Computed values

According to rVV10, VPt₂S₆ (space group #12) has a density of states within about 0.2 eV of the Fermi level of 0.467 states/eV per atom, a spin polarisation near the Fermi level of 91.73 % and a largest spin moment on one atom of 1.065 μB.
At the PBEsol+U level, Zn2Hg2SSe3 (space group P3m1) (+2.4% biaxial strain in the (0001) plane, other dimensions held) shows an energy relative to the unstrained cell of 10.03 meV/atom and a mean in-plane stress, positive in tension of 2.753 GPa.
According to HSE06+D3(BJ), C₄H₈N₁₀O₈ (space group #2) (-0.8% biaxial strain in the (010) plane) has a computed band gap of 3.69 eV.
According to DFT-r2SCAN, Pb₂TiCaO₆ (space group #99) has a volume of 14.1 Å³/atom.
According to rSCAN, AgAu₅Sb (space group #123) (-1.5% biaxial strain in the (100) plane) has a computed band gap of 0.00 eV.
According to DFT-PBEsol, PbSnV₆ (space group #200) (on the lattice of V6AlSn) has a density of states within about 0.2 eV of the Fermi level of 1.514 states/eV per atom, an elastic constant C11 of 280.6 GPa, an elastic constant C12 of 195.4 GPa and an elastic constant C44 of -2.79 GPa.
At the MACE-MPA-0 (machine-learned potential) level, Cd₂Cu₃AsO₆ (space group #12) shows a lowest optical phonon at the zone centre (negative if imaginary) of 36.44 cm⁻¹.
According to DFT-PBEsol, CoAu3Ni3 (space group Imm2) has a formation energy of 0.12 eV/atom.